Computed values

A Si dopant on an Al site adjacent to a N self-interstitial in wurtzite AlN in P63mc, no. 186 (charge +1, spin 1/2, about Cs symmetry, nucleus: Al with 5 N at 1.85 to 2.20 Å, 2.2 Å from the atom with the most spin, mean of 2 alike) was studied in DD-PBE0 on HSE06 geometries (remark: the isotropic part lacks core polarization), where its ²⁷Al isotropic hyperfine coupling constant equals 11.3 MHz and its axial part b of the aluminum-27 hyperfine interaction (A∥ = A_iso + 2b) equals 2.86 MHz.

Within rev-vdW-DF2, the reaction Si3H8* + Cl* → SiH3SiH2SiH2* + HCl* on Co/Si-terminated CoSi(100) precovered with 8.5 Cl per nm² (1.17 nm² cell) (remark: not checked against measurements; the surface itself rearranges; it may split as it lands; the layer rearranges into a higher form than its reference, and a lower one may exist) is found to have a ΔE_rxn (species adsorbed separately) of 0.24 eV.

the reactant complex of the gas-phase ligand exchange PtH(MeCp)(CH3)2 + AlH3 → PtH2(MeCp)(CH3) + AlH2(CH3) (singlet) was studied in ωB97X-D3(BJ), where its entropy with respect to the infinitely separated reactants (298 K, 1 bar) equals -163.3 J/(mol K), its Pt···Al separation in the additional bonding contact between the reactants equals 2.77 angstrom, its MBO of the extra Pt–Al bond between the two reactants equals 0.32, its H···Al separation in the additional bonding contact between the reactants equals 2.03 angstrom, its MBO of the extra H–Al bond between the two reactants equals 0.19 and its Hirshfeld group charge Q of the atoms originating from the first reactant equals 0.35 e.

Within ωB97M-V/SMD//B3LYP-D4, the aqueous cleavage of the Ge-Si bond of GeH2(SiH3)-SiH3 (a cluster model of SiGe) by F⁻ (4 further explicit waters, etchant at 1 mol/L, an alternative to the lowest path found, direct path with no adduct) (remark: this method missed its lab check; rough, as a constrained structure stands in for a saddle; ωB97M-V's barriers for Ge and SiGe are far above those from measured etch rates) is found to have a ΔG‡(25 °C, largest rise from reactants or any earlier minimum) of 177.0 kJ mol⁻¹.